Simulation summary

Within r²SCAN+rVV10, Ba3FeUS6 (R-3c) (at 300 K) is found to have an upper cut-off frequency enclosing 50% of the integrated spectral thermal conductivity κ(ω) of 34 cm^-1 and an upper cut-off frequency enclosing 90% of the integrated spectral thermal conductivity κ(ω) of 105 cm^-1.
the barium rhodium molybdenum oxide Ba3Rh2MoO9 (P6_3/mmc) was studied in r²SCAN, where its mean on-site interatomic force constant (IFC) for Ba equals 91 N/m, its mean on-site interatomic force constant (IFC) for Rh equals 483 N/m, its mean on-site interatomic force constant (IFC) for Mo equals 557 N/m and its mean on-site interatomic force constant (IFC) for O equals 195 N/m.
the barium strontium aluminum arsenide Ba2SrAl2As4 (C2/m) was studied in r²SCAN+SOC (remark: The undoped crystal's own electrons and holes change the coefficient by 10 μV/K or more up to 10¹⁸ per cm³ at 600 K and up to 10¹⁹ at 900 K, and the second set's often at heavier doping and lower temperature too. Those values, of which some even have their sign reversed, hang on the gap, and on giving electrons and holes the same relaxation time. r2SCAN usually makes a gap too narrow. HSE06 gives these bands a gap of 0.76 eV), where its S (undoped, τ ∝ 1/DOS, 300 K) equals -747 μV/K, its S (undoped, τ ∝ 1/DOS, 600 K) equals -418 μV/K and its S (undoped, τ ∝ 1/DOS, 900 K) equals -300 μV/K.
the potassium zinc fluoride K3Zn2F7 (I4/mmm) was studied in r²SCAN, where its root-mean-square displacement of K along one axis at 0 K equals 0.060 angstrom, its root-mean-square displacement of Zn along one axis at 0 K equals 0.041 angstrom and its root-mean-square displacement of F along one axis at 0 K equals 0.069 angstrom.
Within r²SCAN+rVV10 and r²SCAN, Zn2Sn2Sb3P (C2) (remark: signs depend on the cell's orientation) is found to have an e14 coefficient of -0.05 C/m2, an e16 coefficient of 0.09 C/m2, an e21 coefficient of 0.13 C/m2, an e22 coefficient of 0.06 C/m2, an e23 coefficient of 0.01 C/m2 and an e25 coefficient of -0.08 C/m2.
Within HSE06+SOC, conduction electrons in gallium aluminum phosphide Ga3AlP4 (P-43m) is found to have a Seebeck coefficient α for a doping density of 1e+18/cm³ at 900 K of -668 μV/K, a Seebeck coefficient α for a doping density of 1e+19/cm³ at 900 K of -470 μV/K, a Seebeck coefficient α for a doping density of 1e+20/cm³ at 900 K of -277 μV/K and a Seebeck coefficient α for a doping density of 1e+21/cm³ at 900 K of -125 μV/K.
the bismuth scandium iridium oxide BiScIrO6 (P-31c) (T = 600 K) was studied in r²SCAN, where its ω at 50% κph accumulation (100 nm grains) equals 59 cm^-1 and its ω at 90% κph accumulation (100 nm grains) equals 434 cm^-1.
MgV5O12 (P1) (at 300 K) was studied in r²SCAN+U, where its lattice contribution to the thermal conductivity along a within one grain of size 100 nm equals 2.4 W/(m·K), its grain-interior phonon thermal conductivity parallel to b at 100 nm grain size equals 1.6 W/(m·K) and its c-axis κph within one 100 nm crystallite equals 1.7 W/(m·K).
K2MoO3(SeO3) (P2_1/c) was studied in r²SCAN, where its hole Fröhlich parameter αh equals 11.4 and its mean longitudinal optical phonon energy equals 36 meV.
zinc hexafluoroantimonate (P-1) was studied in r²SCAN+rVV10, where its ΔEf equals -2.5 eV atom⁻¹.
Within r²SCAN, YPdZn intermetallic (Pnma) is found to have an electron–phonon coupling constant λ of 0.38, a relative contribution of the three lowest phonon branches to λ of 22 %, a Tc of 0.14 K, a superconducting critical temperature Tc (anisotropic calculation) of 0.14 K, a critical temperature Tc estimated with McMillan's equation of 0.16 K and a Tc^AD of 0.16 K.
α-NaFeO2-type SrHfN2 was studied in r²SCAN, where its root-mean-square displacement of Sr along one axis at 0 K equals 0.037 angstrom, its root-mean-square displacement of Hf along one axis at 0 K equals 0.030 angstrom and its root-mean-square displacement of N along one axis at 0 K equals 0.055 angstrom.